Computed values

Crystal & Symmetry & System & Method & Adsorption energy of F by RPBE [eV] \\
\hline
trigonal Ti$_{3}$PtAu$_{2}$BN$_{2}$ & P$\bar{3}$m1, #164 & (0001) facet & RPBE & 1.12 \\